Computed values

Compound	Space group	System	Theory	Remark	Result
(100)-oriented Sc2ZnAl2 surface	P4/mbm, tetragonal	13.1 Å film	hybrid DFT (HSE06)	doubtful: it includes the strain energy of another functional's geometry	specific surface energy 1.6 J/m^2
TaV2MoO6	P1, triclinic	-	PBEsol+DMFT	-	highest long-lived on-site d-electron moment in the paramagnetic (PM) phase 2.763 μ_B; largest instantaneous d-shell magnetic moment 2.894 μ_B
Zr5Ge3N	P63/mcm, hexagonal	-	SG4	-	DOS near E_F (about ±0.4 eV) 0.467 states/eV per atom
In4SnTe5	I4/mmm, tetragonal	-	hybrid DFT (HSE06)	-	DOS near E_F (about ±0.2 eV) 0.452 states/eV per atom